orthorhombic calcium gold silicide Ca₅AuSi₂ in Fmmm, orthorhombic, substitutional bismuth on the silicon site, 1 of 8 replaced by DFT (PBEsol) → lattice constant a 10.69 Å, b lattice parameter 10.71 Å, c-axis length 14.99 Å, average nearest-neighbor distance at the doped site 2.697 Å, volumetric strain based on volume per atom 1.843 %